crystal & space group & case & method & remark & result \\
\hline
non-crystalline SiO$_{2}$ & - & one CO2 molecule, at one cell's lowest site, centred 2.8 Å from the nearest atom of the undisturbed glass, closest contact C to O 2.84 Å, at rest & r2SCAN+rVV10 & a learned potential made the glass & Bader charge of the molecule -0.01 e; longest bond length in the molecule 1.170 Å; largest displacement of an atom of the glass 0.08 Å; strain energy of the glass 0.02 eV \\
isolated neutral B–Kr diatomic system & - & lowest electronic state found, head-on collision, by centre-of-mass energy & scalar-relativistic LDA & not checked against measurements & distance of closest approach (at 1 eV) 1.871 Å; distance of closest approach (at 3 eV) 1.615 Å; distance of closest approach (at 10 eV) 1.329 Å; distance of closest approach (at 30 eV) 1.080 Å; distance of closest approach (at 100 eV) 0.805 Å; distance of closest approach (at 300 eV) 0.562 Å \\
clean Si(001)-(2×1) surface & - & band of the Si-P stretch of PH2 bonded to Si (mixed with the skeletal bend at Si bonded to C, P and two Si; skeletal bend at CH bonded to three Si; one mode per cell) at the reacting site after the step PH3(g) → PH2* + H* (at the two atoms of one dimer (bare Si and bare C)), 2.4 nm² cell & rev-vdW-DF2 & the product may have lower forms; less sure, as it couples to atoms that were held & harmonic wavenumber 476 cm-1 \\
amorphous Ga-Zn oxide (Ga:Zn = 1:5) & - & Ga atom (bonded to 4 O; 3.88 Å from the defect) at an O vacancy holding one H (charge -1; as H on metal; the missing O was bonded to 4 Zn; nearest metals Zn at 1.4 Å, Zn at 1.6 Å, Zn at 1.8 Å, Zn at 2.2 Å and Zn at 3.6 Å) & HSE06 on r2SCAN geometries & such values missed their lab check; a learned potential made the glass; metals trap two of the electrons, and in HSE06 such forms are almost never as stable as charge +1 & quadrupole coupling C_Q of ⁷¹Ga 30.9 MHz \\
the reaction Al(CH3)F2* → Al(CH3)F* + F* on Al-terminated Al3Ti(110) & - & - & optB88-vdW//rev-vdW-DF2 & the same calculation in rev-vdW-DF2 missed its lab check & activation barrier from the adsorbed reactant 0.61 eV; energy of the transition state relative to the gas-phase reactant -1.26 eV \\
the gas-phase reaction GaMe2(acac) → GaMe(acac) + Me & - & acac: acetylacetonato & a collision-limit estimate on CCSD(T)//PBE0-D3(BJ) & not checked against measurements & log10 of an upper bound on the high-pressure rate constant in s⁻¹ (200 °C) -18.2; log10 of an upper bound on the high-pressure rate constant in s⁻¹ (300 °C) -11.8; log10 of an upper bound on the high-pressure rate constant in s⁻¹ (400 °C) -7.3 \\
amorphous InGaZnO4 & - & Zn atom (bonded to 4 O; 3.24 Å from the defect) at an O vacancy holding two H (charge 0; as two H on metals; the missing O was bonded to 2 In, 1 Ga and 1 Zn; nearest metals Ga at 2.1 Å, In at 2.2 Å, Zn at 2.3 Å, In at 2.5 Å and Zn at 3.2 Å) & HSE06 on r2SCAN geometries & such values missed their lab check; a learned potential made the glass; the sign means little, as η is near 1 & quadrupole coupling C_Q of ⁶⁷Zn -23.2 MHz \\
La,Ce-codoped polar orthorhombic (Pca2_1) HfO$_{2}$ with La on 6.25% and Ce on 3.12% of the cation sites and compensating vacancies on 1.56% of the O sites & - & stress-free, one quasi-random Hf29La2CeO63 cell, single domain, axis 1 the long one and 3 along the polarization as counted from fluorite & PBEsol & not checked against measurements & piezoelectric constant e33 -1.40 C/m²; piezoelectric constant e31 -1.30 C/m²; piezoelectric constant e32 -1.31 C/m²; piezoelectric constant e15 -0.20 C/m²; piezoelectric constant e24 0.65 C/m² \\
polar orthorhombic (Pca21) HfO2 with Si on 6.25% of the cation sites & - & (111) film at +1% biaxial strain, one quasi-random Hf30Si2O64 cell, uniform polarization reversal with the polar and spacer layers swapping roles & PBEsol & not checked against measurements & switching barrier 30.7 meV per formula unit; energy of the reversed state relative to the start, with the dopants left in place 0.0 meV per formula unit; spontaneous polarization (half the charge switched along c) 38.5 μC/cm² \\
bare (0001) surface of α-Al$_{2}$O$_{3}$ & - & N atom (bonded to 2 C and Si, and to Al of the surface; one of 2 alike) of intact adsorbed SiH(NMe2)3, coverage 0.73 per nm² & r2SCAN ΔSCF on r2SCAN+rVV10 geometries & not checked against measurements & core-level N 1s binding-energy shift (relative to N bonded to 2 C and Si in gaseous SiH(NMe2)3) 1.66 eV; initial-state part of the N 1s shift (relative to N bonded to 2 C and Si in gaseous SiH(NMe2)3) 2.73 eV; final-state (screening) part of the N 1s shift (relative to N bonded to 2 C and Si in gaseous SiH(NMe2)3) -1.07 eV \\
the reaction CH2CH(C)C(CCH)CHC* → CH2CHC(CCH)CHC* + C* on Ru(10-15) & - & - & rev-vdW-DF2 & this method missed its lab check & activation barrier from the adsorbed reactant 0.55 eV \\
the reaction Ir(acac)(CO)2* → Ir(CH3C(O)CC(CH3)O)(CO)2* + H* on Ir(111) precovered with 5.0 O per nm² & - & 1.61 nm² cell, acac: acetylacetonate & RPBE//rev-vdW-DF2 & - & activation barrier from the adsorbed reactant 1.89 eV; reverse activation barrier from the separately adsorbed products 1.74 eV; energy of the transition state relative to the gas-phase reactant 1.58 eV \\
one F atom on free-standing monolayer 1H-MoS2 with O in place of one S of the upper face & - & where it lands from below & HSE06-D3(BJ) on r2SCAN+rVV10 geometries & - & net spin moment 1 μB; calculated gap between the filled and empty levels at Γ (in a periodic sheet of 81 atoms) 1.45 eV \\
amorphous InGaO_x (In/Ga = 3/1) & - & In atom (bonded to 4 O; to 5 O without the defect; 2.23 Å from the defect) at an O vacancy (charge 0; the missing O was bonded to 2 In and 1 Ga; nearest metals Ga at 1.6 Å, In at 2.0 Å, In at 2.2 Å, Ga at 3.0 Å and In at 3.5 Å) & r2SCAN & not checked against measurements; a learned potential made the glass; with the core hole its sign may differ & initial-state In 1s binding-energy shift (relative to its element's mean in the defect-free film) 0.58 eV; initial-state In 1s binding-energy shift (relative to the same atom without the defect) 0.42 eV \\
layered hexagonal (held flat) AlN with In on 8.33% of the cation sites & - & stress-free, one quasi-random Al44In4N48 cell & PBEsol & not checked against measurements & energy relative to the wurtzite phase 233.7 meV per formula unit \\
shorted thin-film capacitor of wurtzite-structured GaN(0001) with C-terminated TiC(111) as top and bottom electrodes & - & 8 cation planes thick, rock-salt TiC strained to fit the film, single domain, planes counted from the interface that the polarization points away from & r2SCAN+rVV10 & not checked against measurements; an interface reacted & density of states at the Fermi level in cation plane 1 0.17 per eV per cation; density of states at the Fermi level in cation plane 2 0.0069 per eV per cation; density of states at the Fermi level in cation plane 3 0.00049 per eV per cation; density of states at the Fermi level in cation plane 4 0.00017 per eV per cation; density of states at the Fermi level in cation plane 5 0.00045 per eV per cation; density of states at the Fermi level in cation plane 6 0.0048 per eV per cation \\
amorphous InZnO_x (In/Zn = 1/1) & - & hydroxyl's O at interstitial H (charge +1) & r2SCAN ΔSCF & a learned potential made the glass; some sites aren't minima in HSE06; most sites include a lasting rearrangement of the glass & scatter (1σ) of the core-level O 1s binding-energy shift (over 15 sites) 0.48 eV \\
interstitial-type H defect near the boundary of non-crystalline SiO$_{2}$ on non-crystalline InGaZnO$_{4}$ & - & 0.9 Å into the amorphous InGaZnO4 from interface 1, bonded to 1 O at charge +1, bonded to 2 Ga at charge -1 & HISS & one site in one model; one charge is only metastable; the same calculation in HSE06 missed its lab check & transition level above valence band of amorphous InGaZnO4 (+1/0) 6.58 eV \\
Al/Ir-terminated IrAl(110) with adsorbed CH$_{3}$CC & - & - & rev-vdW-DF2 & - & net Bader charge on the adsorbate -1.05 e; work function change on adsorption (one adsorbate per 1.02 nm²) -0.50 eV; highest harmonic wavenumber of the adsorbate 3018 cm-1 \\
HfPV & Pnma & r2SCAN structure, axes b < a < c & r2SCAN with spin–orbit coupling + Boltzmann transport with a constant relaxation time & the same calculation in r2SCAN missed its lab check on Hall coefficients for a constant mean free path; a component's sign depends on the scattering that is assumed & ordinary weak-field Hall coefficient at 295 K (negative if electron-like) (field along a) 1.64 ×10⁻¹⁰ m³/C; ordinary weak-field Hall coefficient at 295 K (negative if electron-like) (field along b) -4.67 ×10⁻¹⁰ m³/C; ordinary weak-field Hall coefficient at 295 K (negative if electron-like) (field along c) -4.46 ×10⁻¹⁰ m³/C; ordinary weak-field Hall coefficient at 295 K (negative if electron-like) (averaged over directions) -2.49 ×10⁻¹⁰ m³/C \\
SiClF$_{2}$(ads) → SiF$_{2}$(ads) + Cl(ads) on Si-terminated NbSi$_{2}$(10$\bar{1}$2) & - & - & harmonic transition-state theory on optB88-vdW//rev-vdW-DF2 & the same calculation in rev-vdW-DF2 missed its lab check on barriers & log10 of the forward rate constant in s⁻¹ (200 °C) 10.5; log10 of the forward rate constant in s⁻¹ (300 °C) 10.9; log10 of the forward rate constant in s⁻¹ (400 °C) 11.1; log10 of the backward rate constant in s⁻¹ (300 °C, per site at unit coverages) 8.5 \\
layered hexagonal (held flat) GaN with Sc on 16.7% of the cation sites & - & clamped to the wurtzite phase's (0001) plane at -3% biaxial strain, one quasi-random Ga40Sc8N48 cell & r2SCAN & not checked against measurements & lattice constant a 3.145 Å; lattice constant c 5.823 Å \\
Hf(CH$_{3}$NCH$_{2}$)(N(CH$_{3}$)$_{2}$)3 on a HfN(100) surface with Hf and N atoms in its terminating layer & - & - & RPBE//rev-vdW-DF2 & the same calculation in rev-vdW-DF2 missed its lab check; the program warned about an electronic state & formation energy (against Hf(s), CH4(g), NH3(g) and H2(g)) 7.07 eV \\
gaseous Y(OMe)⁺ & - & doublet, cation of: methoxoyttrium & ωB97X-D3(BJ) & - & Y-O distance 1.886 Å \\
the gas-phase dissociative electron attachment e⁻ + SiMe2(NC4H8) → SiMe2⁻ + NC4H8 & - & ligand: pyrrolidino & CCSD(T)//ωB97X-D3(BJ) & not checked against measurements & thermochemical threshold energy at 0 K 2.45 eV \\
the reaction SiHN(CH3)2* → N(CH3)2* + SiH* on Si-terminated C49-TiSi2(021) (axes a < c < b) & - & - & rev-vdW-DF2 & - & N-Si distance in the transition state (breaking bond) 2.36 Å; magnitude of the transition state's imaginary frequency (rigid slab) 127 cm-1; net Bader charge on the adsorbate in the transition state -0.73 e; zero-point correction to the forward barrier -0.04 eV \\
amorphous mixed oxide of indium, gallium and zinc in the atomic proportions 2:1:1 & - & O atom (bonded to 1 In, 2 Ga and 1 Zn; to 2 Ga and 1 Zn without the defect; 3.95 Å from the defect) at an O vacancy holding two H (charge 0; as two H on metals; the missing O was bonded to 4 In; nearest metals In at 1.9 Å, In at 2.4 Å, In at 2.6 Å, In at 3.5 Å and In at 3.6 Å) & r2SCAN & not checked against measurements; a learned potential made the glass; includes a lasting rearrangement of the glass; with the core hole its sign may differ & initial-state O 1s binding-energy shift (relative to its element's mean in the defect-free film) 0.06 eV; initial-state O 1s binding-energy shift (relative to the same atom without the defect) 0.67 eV \\
CaP$_{2}$Ru$_{2}$ & I4/mmm & r2SCAN structure & HSE06 & - & product ρλ of resistivity and mean free path (constant mean free path, along a) 22.1 ×10⁻¹⁶ Ω m²; product ρλ of resistivity and mean free path (constant mean free path, along c) 14.6 ×10⁻¹⁶ Ω m²; product ρλ of resistivity and mean free path (constant mean free path, from the conductivity's mean over directions) 18.8 ×10⁻¹⁶ Ω m² \\
the reaction HCl* + O* → OH* + Cl* on Si-terminated hexagonal MoSi2(10-11) & - & - & optB88-vdW//rev-vdW-DF2 & not checked against measurements & reaction energy (each species adsorbed separately) -1.19 eV \\
amorphous Si4O5N2 & - & one Kr atom, at one cell's bottleneck, in a ring of 8 Si, 3 N and 5 O atoms, centred 1.86 Å from the nearest atom of the undisturbed glass, closest contact Kr to O 2.57 Å & r2SCAN+rVV10 & a learned potential made the glass & length of the hop over the barrier 6.9 Å; largest net move of an atom of the glass in the hop over the barrier 0.2 Å; barrier of that single hop from its shallower side (at coarser settings) 1.71 eV; barrier of that single hop from its deeper side (at coarser settings) 1.86 eV \\
AlGeLa & I4$_{1}$md & r2SCAN structure & r2SCAN with spin–orbit coupling & - & ballistic conductance per area (across the (001) plane) 0.0511 ×10¹⁵ S/m²; ballistic conductance per area (across the (100) plane) 0.0648 ×10¹⁵ S/m²; ballistic conductance per area (across the (110) plane) 0.0692 ×10¹⁵ S/m²; ballistic conductance per area (across the (101) plane) 0.0647 ×10¹⁵ S/m²; ballistic conductance per area (across the (111) plane) 0.0691 ×10¹⁵ S/m² \\
bare W(110) slab & - & reaction Hf(MeCp)2Me(OMe) → Hf(MeCp)2(OMe)* + Me* (Hf(MeCp)2Me(OMe) = methoxo(methyl)bis(methylcyclopentadienyl)hafnium) at a full inhibitor layer of trimethoxy(propyl)silane (bound by Si(nPr)(OMe)3 → SiC5H13O2* + CH2O* + ½ H2; 2.0 per nm²), 1.48 nm² cell & rev-vdW-DF2//r2SCAN+rVV10 & not checked against measurements; a product has no bond to the surface, and might desorb; the inhibitors move aside, over an unknown barrier & reaction energy (from the separated reactants to the adsorbed products) -0.12 eV \\